DFT results

ordered Ga0.25Al0.75Sb (space group No. 25), As atom occupying a Sb lattice site (next to 3 Al and 1 Ga), 1 of 16 replaced by LDA (remark: doubtful: it includes the strain energy of another functional's geometry) -> substitution energy E_sub -0.39 eV
K2HTiF7 (space group No. 11), O atom occupying a F lattice site (site 2 of 5), 1 of 28 replaced by PBEsol (remark: doubtful: the result may have an error that comes from the set-up or the analysis) -> maximum atom-resolved spin moment 0.623 μ_B